Ni3C (R-3c) by r2SCAN => volume 10 Å³/atom
cubic InAl3As4 (P-43m, #215) by r2SCANh => computed least direct gap 2.34 eV, computed band gap with spin-orbit coupling 2.22 eV, density 4.29 g/cm³, energy above competing phases 12 meV/atom
monoclinic Ba2Bi2O5 (P21/c, #14), gap: HSE06, wavelength: 2000, pitch: 900, height: 1000 by r2SCAN+rVV10 with the gap of HSE06, with independent particles => film's refractive index n at 2000 nm 2.21, film's extinction coefficient k at 2000 nm 0.00
CaSn(BO3)2 (R-3) by HSE06 => lattice thermal conductivity in HSE06 at 300 K in the best direction 12.66 W/(m K)
orthorhombic Sr2Sn (Pnma, #62) by r2SCAN with independent particles and HSE06's gap => spread of the onset of absorption between polarisations 0.41 eV, electronic permittivity by independent particles 14.37, limiting solar efficiency of a film 500 nm thick 2.8 %, absorption coefficient at 589 nm 53.47 per μm
trigonal Ca2VO3 (P-3m1, #164), temperature: 300, mass of: V, mass: 180.0 by Boltzmann equation in r2SCAN+U, with V's mass set to 180 (remark: without scattering by spins) => lattice thermal conductivity along b at 300 K by the Boltzmann equation in r2SCAN+U, with one element's mass changed 19.16 W/(m K), lattice thermal conductivity along c at 300 K by the Boltzmann equation in r2SCAN+U, with one element's mass changed 12.57 W/(m K)
Zr3AlO (Cmcm) by r2SCAN => resistivity at 300 K of a square wire 8 nm wide in r2SCAN, with any correction for spin-orbit coupling 25.0 μΩ cm, Drude lifetime of the electrons at 300 K 9.76 fs, phonon-limited resistivity at 77 K by Ziman's formula in r2SCAN, with any correction for spin-orbit coupling 4.96 μΩ cm, plasma energy in r2SCAN 3.61 eV, rise of the phonon-limited resistivity with temperature at 300 K in r2SCAN, with any correction for spin-orbit coupling 0.382 % per K, ratio of the highest to the lowest resistivity by direction in r2SCAN, with any correction for spin-orbit coupling 6.73
Sr3Mg7Ga4 (C2/m), (20-3) surface by r2SCAN => surface energy 0.8 J/m2
monoclinic Gd2HgO4 (C2/m, #12) by Boltzmann equation in the hybrid HSE06 (remark: without scattering by spins) => ratio of the best direction's lattice thermal conductivity to the worst's at 300 K by the Boltzmann equation in HSE06 1.49, lattice thermal conductivity in HSE06 at 300 K in the worst direction 3.71 W/(m K), mean lattice thermal conductivity at 300 K by the Boltzmann equation in HSE06 4.69 W/(m K)
NaNbO3 (R-3c), (01-15) surface by r2SCAN => ionization energy 6.8 eV
rhombohedral La6MoO12 (R-3, #148) by HSE06 => volume 16 Å³/atom
monoclinic LaNiZn11 (C2/m, #12) by r2SCAN => net moment 0.0 μB/atom